Computed values

[PBEsol ΔSCF on r²SCAN geometries] InP (indium monophosphide), Os(In), charge +1, atom: In with 4 P at 2.55 to 2.64 Å, 4.1 Å from the defect (remark: such values missed their lab check, which had only other elements; one k-point can split like atoms by about 0.3 eV): binding-energy shift of the In 3d photoemission peak from its position in the defect-free material = 0.13 eV
[LAK on r²SCAN geometries] germanium-doped P6₃mc AlN with 1.39% substitution on the aluminum sublattice (6.7×10²⁰ dopant atoms/cm³), periodically repeated neutral dopants, lattice constants fixed at the undoped r2SCAN values, no SOC (remark: not checked against measurements): M_tot per dopant = 1 Bohr magnetons, local magnetic moment of Ge = 0.29 Bohr magnetons, magnetic moment on the atoms neighboring Ge = 0.45 Bohr magnetons
[ωB97X-D3(BJ)] homogeneous gas reaction in which Ru(CO)3 oxidatively adds PH3 to afford RuH(PH2)(CO)3: entropy of reaction at 298 K and 1 bar = -158.1 J/(mol K), vibrational zero-point term in ΔrH = 8.3 kJ/mol
[LAK on r²SCAN geometries] amorphous mixed oxide of indium, gallium and zinc in the atomic proportions 1:2:1, Ga atom (bonded to 4 O at 1.83 to 1.90 Å), quenched structure 8, no defects (remark: such values missed their lab check; a learned potential made the glass; the sign means little, as η is near 1): ⁷¹Ga quadrupole coupling constant (C_Q) = -18.3 MHz
[LAK on r²SCAN geometries] amorphous Ga-Zn mixed oxide with a molar Ga-to-Zn ratio of 1:1, H atom (of a hydroxyl; nearest O at 1.003 and 1.73 Å; its O has Ga at 1.88 Å (which has 4 O), Ga at 1.90 Å (4 O)) at interstitial H (charge +1; as a hydroxyl; nearest metals Ga at 2.4 Å, Ga at 2.5 Å, Zn at 2.8 Å, Zn at 2.8 Å and Ga at 3.0 Å) (remark: such values missed their lab check, which had only other elements; a learned potential made the glass): ²H quadrupole coupling C_Q (eQV_zz/h) = 0.187 MHz, electric field gradient asymmetry parameter = 0.14
[DD-r²SCAN] ZnO (zinc monoxide), P(O), spin state with total moment 0 μB for defect charge +7 and 1 μB for defect charge +6 (remark: it has rearranged away from the named sites; the same atoms are lower as another defect; an unsure charge correction; from an extrapolated curve; such values missed their lab check): relaxation energy in charge state +6, from the equilibrium geometry of charge state +7 = 1.18 eV
[LAK on r²SCAN geometries] amorphous In-Ga-Zn oxide (In:Ga:Zn = 1:4:1), Ga atom (bonded to 4 O; 3.05 Å from the defect) at an O vacancy (charge +2; the missing O was bonded to 3 Ga; nearest metals Ga at 2.3 Å, Ga at 2.3 Å, Ga at 2.9 Å, Zn at 3.0 Å and Ga at 3.0 Å) (remark: such values missed their lab check; a learned potential made the glass; includes a lasting rearrangement of the glass): ⁷¹Ga quadrupole coupling constant (C_Q) = -16.9 MHz
[r²SCAN] Ru2Si (space group Pnma), free-standing 0.4 nm thick (010) film, 2 atomic layers, 300 K, current along [100] (remark: not checked against measurements; very sensitive to the Fermi level): G_ball/W = 1.50 G₀/nm, ballistic conductance per unit cross-sectional area = 0.290 ×10¹⁵ S/m², ballistic G/A as a fraction of the bulk value = 0.578, ratio of electrical conductivity to that of the bulk for a common constant relaxation time = 0.689
[HSE06-D3(BJ)//r²SCAN+rVV10] a-Ta2O5 with 4.7 surface OH sites per nm², etch step HBr(g) → Br (held as an anion, near the surface but with no covalent bond to it) + H (on 1 O) (HBr splitting its H-Br bond, starting over Ta and O), lateral cell size: 1.27 nm² (remark: one patch of a glass that a learned potential made; the surface is metastable, as it has a lower form): calculated band gap of the thin slab before the reaction step, including surface states = 4.80 eV, highest occupied level of the slab relative to the vacuum level before reaction = -7.42 eV, lowest unoccupied orbital energy of the initial slab on the absolute vacuum scale = -2.62 eV, calculated E_gap (thin slab, incl. surface states, products adsorbed) = 3.96 eV
[rev-vdW-DF2] BH2F/Rh(100) adsorption system (remark: some starts fell apart, so it may be short-lived): d(B–H) in the adsorbate = 1.20 angstrom, d(B–F) in the adsorbate = 1.33 angstrom
[HSE] 4H-carborundum, nearest-neighbor O(i)–C(i) pair, spin state with total moment 0 μB for defect charge +2 and 1 μB for defect charge +1 (remark: such values missed their lab check): relaxation energy in charge state +2, from the equilibrium geometry of charge state +1 = 0.43 eV, dimensionless Huang–Rhys coupling constant S for the defect relaxing in charge state +2 from its charge +1 geometry = 5.4, effective vibrational quantum ħΩ at charge +2 along the generalized coordinate Q between charge states +2 and +1 = 74 meV, relaxation energy in charge state +1, from the equilibrium geometry of charge state +2 = 0.43 eV, dimensionless Huang–Rhys coupling constant S for the defect relaxing in charge state +1 from its charge +2 geometry = 5.4, effective vibrational quantum ħΩ at charge +1 along the generalized coordinate Q between charge states +2 and +1 = 73 meV
[ωB97M-V with measured sublimation enthalpies and rev-vdW-DF2's formation energy of the solid] the reaction MoH2Cp2(g) + 2 SiHCl3(g) + 3 H2(g) → MoSi2(s) + CpH(g) + 3/2 C2H4(g) + C2H2(g) + 6 HCl(g) (remark: this method missed its lab check): ΔrH(298 K) = 4.65 eV